Calculated properties

[PBEsol] BaCr2GaO8 (P-3, no. 147), spins ferromagnetic: magnetic moment per atom = 0.08 μ_B/atom
[r²SCAN] Sc5Fe4Ga (P4/mmm, no. 123): magnetic moment per atom = 0.60 μ_B/atom
[PBEsol] CuFeCoSnGe (Pmma, no. 51), spins parallel: magnetic moment per atom = 0.25 μ_B/atom
[HSE06] C12H20CoN2O12 (C2/m, no. 12), at 1.5 GPa: magnetic moment per atom = 0.06 μ_B/atom
[PBEsol+SOC] EuAuZn2Ge (I4mm, no. 107): magnetic moment per atom = 1.35 μ_B/atom
[LDA] Co2PtCu8 (C2/m, no. 12): magnetic moment per atom = 0.28 μ_B/atom
[TM] CoNiAgCu (Pmm2): magnetic moment per atom = 0.54 μ_B/atom
[rev-vdW-DF2] V2Ti2S5Se3 (Pm), on the lattice of V2Sn2S5Se3: magnetic moment per atom = 0.18 μ_B/atom
[MVS] Mn2CoCd (F-43m, no. 216) (remark: not the ground state): magnetic moment per atom = 2.18 μ_B/atom
[PBEsol] ZnNiPd6 (P4/mmm): magnetic moment per atom = 0.04 μ_B/atom
[PBEsol] Ti2Cu3 (I4/mmm), -0.5% biaxial strain in the (001) plane: magnetic moment per atom = 0.15 μ_B/atom
[v2-sregTM] FeCo3Pd3 (Imm2, no. 44), at 4 GPa: magnetic moment per atom = 1.30 μ_B/atom
[optPBE-vdW] KRuO3 (P21/c, no. 14), +0.5% biaxial strain in the (001) plane: magnetic moment per atom = 0.20 μ_B/atom
[HSE06] Co4AgRu5 (P4/mmm, no. 123), on the lattice of Co4AgAl5: magnetic moment per atom = 1.88 μ_B/atom
[r²SCAN] CuCr2Te4 (Fd-3m, no. 227), spins up-up-down-down: magnetic moment per atom = 0.00 μ_B/atom [expt.: CuCr2Te4 (normal spinel, Fd-3m): saturation moment per atom = 0.704 μB]
[HSE06] LuFeSi (Cmcm, no. 63) (remark: doubtful: it relaxed to a cell whose proportions differ from the given one's by over 8%): magnetic moment per atom = 0.81 μ_B/atom
[r2SCAN+rVV10] MgMnCoPt (P-42m, no. 111), -1% biaxial strain in the (100) plane: magnetic moment per atom = 1.30 μ_B/atom
[GAM] NpSi3 (P4/mmm): magnetic moment per atom = 0.00 μ_B/atom
[PBEsol] IrNiPd4 (Amm2), +1.5% biaxial strain in the (001) plane, other dimensions held: magnetic moment per atom = 0.34 μ_B/atom
[r²SCAN] Co3Pt (I4/mmm), -3% uniaxial strain along [001]: magnetic moment per atom = 1.52 μ_B/atom
[LDA] HgPbMn2Te4 (C2/m): magnetic moment per atom = 1.08 μ_B/atom
[r²SCAN] MnFe4Pt3Pd4 (Pmmm, no. 47), +1.5% shear strain between [100] and [010] (remark: not the ground state): magnetic moment per atom = 1.61 μ_B/atom
[r²SCAN] Co2PtPd8 (C2/m), on the lattice of Co2PtNi8: magnetic moment per atom = 0.60 μ_B/atom
[PBEsol+D3(BJ)] C4H12Br4CuN2 (C2/c, no. 15), at 9 GPa: magnetic moment per atom = 0.04 μ_B/atom
[r²SCAN] Cs2RbCrF6 (Fm-3m, no. 225): magnetic moment per atom = 0.30 μ_B/atom
[PBE+U] EuReNO2 (I4/mcm): magnetic moment per atom = 1.38 μ_B/atom
[PBEsol+SOC] Ba2Mn3Sb2O2 (I4/mmm, no. 139): magnetic moment per atom = 0.91 μ_B/atom
[PBEsol] EuCa6 (R-3, no. 148): magnetic moment per atom = 1.07 μ_B/atom
[HSE06] Sr2CoIn2O6 (C2/m): magnetic moment per atom = 0.27 μ_B/atom
[rev-vdW-DF2+SOC] C10H10FeN4O10 (P-1, no. 2): magnetic moment per atom = 0.11 μ_B/atom
[r²SCAN] RuGaCl6 (R-3), -1.5% biaxial strain in the (0001) plane: magnetic moment per atom = 0.12 μ_B/atom
[PBEsol] MnFeCo3Ni3 (Cccm), +1% biaxial strain in the (001) plane: magnetic moment per atom = 1.39 μ_B/atom